{"formula": "HfO2(001) (monoclinic, clean surface)", "case": "F atom (bonded to Hf of the surface) of reacted MoF6 (split into F4Mo (on Hf and O) and 2 × F (on Hf)), surface coverage 0.95 nm⁻²", "xc": "r2SCAN+rVV10", "remark": "the surface is metastable, as it has a lower form; other products may be lower", "F–Hf(surf) bond length [Å]": 1.93, "height along the surface normal, measured from the adsorbate-free slab's topmost heavy atom [Å]": 1.1}